compound & symmetry & case & method & remark & electron effective mass m* [m_0] \\
\hline
Zn2Mg2TeSe3 & #42 & +1.5% biaxial strain in the (001) plane, other dimensions held & DFT (PBE) & - & 0.13 \\
KSb2NbO6 & #99 & - & r2SCAN+rVV10 & - & 0.56 \\
KAgTa2O6 & R32 & - & DFT (PBE) & doubtful & 0.45 \\
Cu2InGaO4 & P-3m1 & at 6 GPa & DFT (PBE) & - & 0.45 \\
Sn3HfO8 & #10 & +2.4% biaxial strain in the (001) plane & DFT (PBEsol) & - & 0.23 \\
aluminium niobate (AlNbO4) & #115 & at 5 GPa & optB86b-vdW & doubtful & 0.72 \\
HfPbBa2O6 & #123 & - & r2SCAN meta-GGA & doubtful & 0.28 \\
Bi2ZnTe4 & - & two-dimensional (2D) nanosheet & revPBE & - & 0.24 \\